Simulation summary

## YCo₂Zn₁₀ (C2/m), neutral Zn-on-Co antisite (ZnCo), 26-atom simulation cell, with respect to the elemental phases
HSE06 results
remark: doubtful: it includes the strain energy of another functional's geometry
defect formation energy: 0.2 eV

## Sc3Hf3MnSe2 (P-62m)
MACE-MPA-0 (machine-learned potential) results
remark: doubtful: it relaxed to a cell whose proportions differ from the given one's by over 8%
atomic volume: 20 Å³ per atom